DFT (PBEsol) predicts that a (100) film of Co2Ge (about 7 Å thick) has a magnetic moment of 0.64 μB/atom.

r2SCAN meta-GGA gives Sc6CuTeSe (P-6) a density of 4.768 g/cm³, a mean distance to the nearest neighbour of 2.803 Å, a lattice constant a of 7.640 Å, a lattice constant c of 3.719 Å, a mean distance from Te to its 9 nearest neighbours of 3.018 Å and a mean distance from Se to its 9 nearest neighbours of 2.920 Å.

rigid-ion Morse (force field) predicts that ZrGeO₄(110) surface (I4₁/amd, #141) (11.9 Å thick) has a surface energy of 1.93 J/m2.

PBEsol+DMFT gives a neutral Mn vacancy (V(Mn)) (site 1 of 2) in SrMnBi₂ (C2, #5) (supercell of 32 atoms) a largest lasting moment of a d shell in the paramagnet of 4.648 μB and a largest instantaneous moment of a d shell of 4.690 μB.

r2SCAN meta-GGA gives AlInCu (Ima2, #46) (remark: doubtful: two programs disagree under PBEsol) a refractive index at 589 nm of 3.199.

PBEsol+U predicts that SrVO₃ (P2₁/m, #11) has a magnetic moment of 0.20 μB/atom.

HSE06 hybrid DFT predicts that Pt₂NiCuAl₆ (Cm, #8) has a density of states within about 0.2 eV of the Fermi level of 0.175 states/eV per atom.

r2SCAN meta-GGA predicts that Sr₂LaAg₆ (P6/mmm, #191) has a density of states within about 0.2 eV of the Fermi level of 0.508 states/eV per atom.

r2SCAN meta-GGA predicts that Ni₂B(001) surface (Pnma, #62) (6.2 Å thick) has a mean distance to the nearest neighbour of 2.012 Å, a distance between the film's outermost nuclei of 4.990 Å and a shortest distance between two atoms of 1.992 Å.

HISS gives TiSiO₄ (P2₁/c, #14) a computed smallest direct gap of 4.045 eV.

r2SCAN meta-GGA predicts that a neutral Ca-on-Ba antisite in Ba2CaFeO6 (Fm-3m) (30-atom cell) has a mean outward shift of the defect site's first shell of neighbours of -0.034 Å and a largest shift of a host atom of 0.168 Å.

rMS-RPBEl predicts that a slab model of the (001) surface of CrAl₁₂ (thickness ≈ 8 Å, Ga substituted for the outermost Al) has a spin polarisation near the Fermi level of -5.55 %.